Simulation summary

Compound & Space group & System & Theory & Result \\
\hline
BaPt$_5$In$_2$ & C2/m & - & r2SCAN meta-GGA & formation energy -0.6 eV/atom \\
MnFeB & C2/m & (001) face & r2SCAN meta-GGA & work function 3.9 eV \\
ZnBe$_2$Te$_3$ & C2 & - & r2SCAN+rVV10 & formation energy -0.5 eV/atom \\
Be2SiON2 & Cmc21 & - & AFQMC on cohesion (with the RPA's size correction) & cohesive energy by AFQMC 5.97 eV per atom; share of the cohesive energy that comes from correlation 30 % \\